DFT results

Calculations on the point defect Au_i in ordered Hg0.25Zn0.75O (space group Pmn2_1) with r2SCAN meta-GGA (remark: may include the filling of a band, with the framework broken) yield an Au binding energy (one added atom) of -2.38 eV.